According to HSE06, NiAlPr2O6 (#148) (remark: doubtful: it includes the strain energy of another functional's geometry) has a mixing energy relative to PrNiO3 and PrAlO3 in the R-3c structure of 77.41 meV atom⁻¹.